* In2B2PAs3 (space group Cm), (010) surface, 3.7 Å film: DFT (r2SCAN) surface energy γ 0.22 J m-2